DFT results

clean AlN(10-10) slab, surface Al atom (bonded to 3 N, and to N of the adsorbate; 0.1 Å above the adsorbate-free surface's top heavy atom; one of 3 alike) beside reacted W(NtBu)2(NMe2)2 (split into C10H24N3W (on Al and N) and C2H6N (on Al)), coverage 0.59 per nm² / HSE06 ΔSCF on r²SCAN+rVV10 geometries (remark: its lab check passed, but had no case like this; other products may be lower) / Al 2p3/2 binding energy shift relative to the substrate peak 0.13 eV